fluorinated wurtzite ZnO (101̄0) surface with an F coverage of 11.9 nm⁻², ligand transfer F* + TiCl4 → Cl* + TiFCl3, which hands Cl to a top Zn atom (originally bonded to 4 F and 1 O; already with 1 Cl in place of as many F), cell area 1.34 nm²; r²SCAN+rVV10 (remark: the surface is metastable, as it has a lower form); length of the Cl–Zn bond formed in the reaction, in the product geometry 2.31 Å